At the r2SCAN+rVV10 level, the GaNiPtSc(10-10) surface (space group P63mc) (10.8-Å-thick slab) (remark: doubtful: it includes the strain energy of another functional's geometry) shows a surface energy of 2.25 J/m².

According to r2SCAN, the SnZn2Au8(100) surface (space group C2/m) (21.2-Å-thick slab) has a surface energy of 0.90 J/m².